Computed values

ZnMgO2 (space group #123)
functional: HSEsol
remark: doubtful: it includes the strain energy of another functional's geometry
ΔH_mix relative to MgO (Fm-3m) and ZnO (Fm-3m): -5.428 meV per atom

Zn3MgO4 (space group #221)
functional: PW91
ΔH_mix relative to MgO (Fm-3m) and ZnO (Fm-3m): -5.648 meV per atom